Calculated properties

Crystal & Symmetry & Theory & Bulk modulus K [GPa] \\
\hline
triclinic cadmium magnesium zinc oxide Cd2Mg3ZnO6 & P1, No. 1 & MACE-MPA-0 (machine-learned potential) & 98 \\